{"formula": "O⁻ production from gas-phase IO by electron attachment with I atom loss", "xc": "B2GP-PLYP-D3(BJ)//ωB97X-D3(BJ)", "remark": "not checked against measurements", "thermochemical onset at 0 K [eV]": 0.66}
{"formula": "an extra Cl atom in amorphous Ru50Ta50", "case": "in one cell, at the most stable site, with nearby atoms Ta 2.48, Ru 2.49, Ta 2.49, Ta 2.51, Ta 2.59 Å away, without zero-point energy", "xc": "r2SCAN meta-GGA", "remark": "not checked against measurements; a learned potential made the glass", "dissolution energy per atom from gaseous Cl2 at the most stable site [eV]": 0.82}